{"compound": "tetragonal FeIr4Al3 intermetallic", "space_group": "P4/mmm", "system": "neutral iridium vacancy, 32-atom simulation cell", "method": "PBEsol+DMFT", "maximum PM-phase persistent d-shell moment [μB]": 2.904, "instantaneous d-shell moment (maximum over sites) [μB]": 3.042}
{"compound": "BaCuBiTe3", "space_group": "P21/m", "system": "(010) surface, 4.4 Å film", "method": "r2SCAN+SOC", "remark": "doubtful: it includes the strain energy of another functional's geometry", "γ_surf [J/m²]": 0.30}